DFT results

SrAl2ZrO6 [P-3m1]; MACE-MPA-0 (machine-learned potential); bulk modulus K: 149 GPa
In2AlN2As [Pm], -1.6% biaxial strain in the (010) plane; DFT-PBEsol; cell volume per atom: 16.6 Å3/atom
BaSrZr2O6 [Fm-3m], 16 GPa; TPSS; computed energy gap: 3.53 eV
CdHg2Te3 [Imm2], -1.2% (001) biaxial strain; MACE-MPA-0 (machine-learned potential); E(ε) − E(0): 1.227 meV atom⁻¹; half-trace of the in-plane stress tensor (compression negative): -0.450 GPa